Calculated properties

Calculations on a ferroelectric Pca2_1 Hf0.5Zr0.5O2(001) film sandwiched between O-terminated IrO2(100) electrodes under short-circuit conditions (8 cation planes thick, ordered alloy, rutile IrO2 strained to fit the film, abrupt single-domain model, polarization counted from cubic fluorite, with 1/2 N added for each outermost cation at its top interface, polarized toward the top interface) with spin-polarized r2SCAN+rVV10 on geometries relaxed without spin (remark: the same calculation in HSE06 missed its lab check) yield an n-type SBH (polarization away from the interface) of 3.50 eV, an electron barrier Φe at the interface with positive bound polarization charge of 2.72 eV, a hole SBH at the interface on the tail side of the polarization vector of 1.06 eV and an EF − EV at the interface that the polarisation points towards of 1.85 eV.
Calculations on the band of the antisymmetric Ge-H stretch of GeH2 bonded to two Ge (mixed with the antisymmetric Ge-H stretch of GeH2 bonded to Ge; one mode per cell) at the reacting site after the step Ge2H6(g) → Ge2H5* + H* (at the two atoms of one dimer (bare Si and bare Ge)) on bare Si(001) slab with the (2×1) reconstruction (A_cell = 2.4 nm²) with PBEsol (remark: not checked against measurements; the product may have lower forms; rough, from few k-points) yield an IIR per cell (in-plane, x + y) of 40 km/mol.
Calculations on the second transition state in the aqueous cleavage of the Ge-O bond of GeH3-OH by acid hydrolysis with H3O⁺ (3 further explicit waters, etchant at 1 mol/L, associative path; at this point: Ge-O breaks and H transfer) with ωB97M-V/SMD//B3LYP-D4 yield a Ge(central)–O(leaving) Wiberg index of 0.16, an IAO charge on the central Ge atom of 0.80 e and a partial charge on the leaving oxygen from intrinsic atomic orbital analysis of -0.74 e.
Calculations on substitutional N at the O site in a-InGaZnO with In:Ga:Zn = 1:4:1 (at the position of a host O atom formerly bound to Ga (1.85 Å), Ga (1.91 Å) and Ga (2.01 Å)) with HSE06 (remark: a learned potential made the glass; not checked against measurements, and a related check on crystals missed; one site in one model; includes a lasting rearrangement of the glass) yield a reaction energy for filling the oxygen vacancy with ½N2 (charge state 0 → -1, Fermi level at the CBM, negative if favorable) of -0.56 eV and a reaction energy for filling the oxygen vacancy with ½N2 (charge state +2 → -1, Fermi level at the CBM, negative if favorable) of -0.59 eV.
With r2SCAN with HSE06 band edges, we obtain for interstitial Co in Al8SbAs7 in F-43m (an ordered alloy, in the growth that favours it most, with chemical potentials relative to the elements of -0.55 eV for Co) (remark: a lower state may be missing; not checked against measurements) a formation energy at the VBM for charge state +1 of 1.11 eV, a formation energy at the VBM for charge state 0 of 2.71 eV, a formation energy at the VBM for charge state -1 of 4.39 eV and an E_form (EF at midgap) of 1.94 eV.
With r2SCAN, we obtain for an O atom (bonded to 2 In and 2 Ga at 1.82 to 2.38 Å) in amorphous In-Ga oxide (In:Ga = 3:1) (defect-free, quenched sample 8) (remark: such values missed their lab check; a learned potential made the glass) a C_Q(¹⁷O) of 3.64 MHz and a quadrupolar asymmetry parameter ηQ of 0.11.
Calculations on the reaction Ru(Me-amd)2(CO)2(g) + chd(g) → Ru(s) + cyclo[CH2CH2CH2CH2CHCH](g) + 2 CH3NC(CH3)NCH2(g) + 2 CO(g) (Me-amd: N,N'-dimethylacetamidinate, chd: 1,3-cyclohexadiene) with rev-vdW-DF2 (remark: this method missed its lab check, putting depositions too far uphill) yield a ΔE_rxn (electronic) of 3.31 eV, a thermodynamic driving force as ΔG of reaction at 200 °C, each gas at 1 bar of 0.94 eV, a thermodynamic driving force as ΔG of reaction at 300 °C, each gas at 1 bar of 0.50 eV and a thermodynamic driving force as ΔG of reaction at 400 °C, each gas at 1 bar of 0.07 eV.
Calculations on the reaction AlH3(N(CH3)3)* → AlH3* + N(CH3)3* on Ir(111) precovered with 1.9 hfac per nm² (1.61 nm² cell, hfac: hexafluoroacetylacetonate) with harmonic transition-state theory on r2SCAN+rVV10//rev-vdW-DF2 (remark: the same calculation in rev-vdW-DF2 missed its lab check on clean surfaces' barriers; the barrier may be too high, as the path starts above the reactants' lowest state; only an estimate, as no saddle converged; may be too fast, as any rise to the separated fragments isn't counted; further bonds break past the saddle) yield a log10 of the probability of reaction per impinging gas molecule at 300 °C, provided the layer does not block it of 0.0.